First-principles data

[r2SCAN meta-GGA] (010)-oriented LiSbS surface (P2₁/m), film 6.5 angstroms in thickness (remark: doubtful: the cells may differ in a second way, such as a distortion that only some of them made, so their differences needn't come from the stated change): surface energy per unit area = 0.53 J/m2
[r2SCAN meta-GGA] ZnTiO3 (P-1), (110) surface, 11.7 Å film: surface energy per unit area = 1.09 J/m2
[TM] (11-20)-oriented Ir₃Pt surface (R-3m), film 8.2 angstroms in thickness (remark: doubtful: it includes the strain energy of another functional's geometry): surface energy per unit area = 3.27 J/m2
[BLYP] (110)-oriented RhNiZn₂ surface (Fm-3m), film 6.2 angstroms in thickness (remark: doubtful: it includes the strain energy of another functional's geometry): surface energy per unit area = 1.34 J/m2
[PET-OMat-S (machine-learned potential)] (11-20)-oriented AuCoS₂ surface (R-3m), film 10.0 angstroms in thickness: surface energy per unit area = 0.64 J/m2
[HSE06 hybrid DFT] BaPt2As (I-42d), (110) surface, 5.5 Å film (remark: doubtful: it includes the strain energy of another functional's geometry): surface energy per unit area = 0.89 J/m2
[TM] (10-10)-oriented WRu₅ surface (P-62m), film 4.1 angstroms in thickness (remark: doubtful: it includes the strain energy of another functional's geometry): surface energy per unit area = 3.76 J/m2
[DFT (PBEsol)] (11-20)-oriented WRuB₄ surface (P-6m2), film 7.3 angstroms in thickness: surface energy per unit area = 3.46 J/m2